* CaF6Th (Fm-3m): PET-MAD-S 1.6 (machine-learned potential) energy of formation -4.32 eV per atom
* Sr2Ca4TeS5 (C2): DFT-PBEsol energy of formation -2.08 eV per atom